Within PBEsol+D3, alpha-magnesium dichloride (shear strain of +3.6% between the [1$\bar{1}$00] and [11$\bar{2}$0] directions) (remark: without LO-TO splitting) is found to have a top optical phonon of 362 cm-1.

calcium metagermanate perovskite in Pnma (ε_[001] = +0.5%, uniaxial) was studied in r2SCAN+D3(BJ) (remark: without LO-TO splitting), where its top optical phonon equals 805 cm-1.

Within PET-MAD-S 1.6 (machine-learned potential), Cd$_{2}$Hg$_{2}$ZnTe$_{5}$ in Cm (remark: without LO-TO splitting) is found to have a top optical phonon of 172 cm-1.

Within SevenNet-0+D3(BJ) (machine-learned potential), CaSnO3 in R3c (remark: without LO-TO splitting) is found to have a top optical phonon of 711 cm-1.

Within PBEsol, MgLu$_{2}$GeO$_{6}$ in R$\bar{3}$ (remark: without LO-TO splitting) is found to have a top optical phonon of 699 cm-1.

rhombohedral KLi2AsBr6 in R-3, No. 148 was studied in PET-OMat-S (machine-learned potential) (remark: without LO-TO splitting), where its top optical phonon equals 273 cm-1.

LiRhNiIn in F-43m was studied in MACE-MPA-0 (machine-learned potential) (remark: without LO-TO splitting), where its top optical phonon equals 342 cm-1.

Within PBEsol, Zn$_{4}$OTe$_{3}$ in P$\bar{4}$3m ((001)-plane biaxial strain: +3%, cell clamped out of plane) (remark: without LO-TO splitting) is found to have a top optical phonon of 302 cm-1.

NbSbO5 in P4/n was studied in PBEsol (remark: without LO-TO splitting), where its top optical phonon equals 877 cm-1.

Within r2SCAN, Ag2CdGeS4 in I-42m (+1% uniaxial strain along [100]) (remark: without LO-TO splitting) is found to have a top optical phonon of 370 cm-1.

Within r2SCAN, In$_{2}$Al$_{3}$As$_{3}$P$_{2}$ in Imm2 (at 8 GPa) (remark: without LO-TO splitting) is found to have a top optical phonon of 456 cm-1.

Within PBEsol, Ba$_{2}$AuP in Fm$\bar{3}$m ((111) biaxial strain, ε = -1.5%) (remark: without LO-TO splitting) is found to have a top optical phonon of 159 cm-1.